DFT results

[r2SCAN meta-GGA] Ge2ON2 in Cmc21: CBM effective mass = 0.32 mₑ
[HSE06 hybrid DFT] Rb₃NaZn₂H₈ in P3̄m1, #164: theoretical Eg = 4.96 eV
[r2SCAN meta-GGA] La4NiSb in P21/m: number of electrons in occupied 5d states per La atom = 2.2, barycentre of the filled part of the La 5d band referenced to the Fermi energy = -1.60 eV, number of electrons in occupied 4f states per La atom = 0.1, barycentre of the filled part of the La 4f band referenced to the Fermi energy = -1.42 eV, number of electrons in occupied 3d states per Ni atom = 8.8, barycentre of the filled part of the Ni 3d band referenced to the Fermi energy = -2.25 eV
[r2SCAN meta-GGA] LaPd₂Al₃ in Cmcm, #63: La-5d N(EF) per eV per La atom = 0.95, La-4f N(EF) per eV per La atom = 0.071, Pd-4d N(EF) per eV per Pd atom = 0.25, Al-3p N(EF) per eV per Al atom = 0.30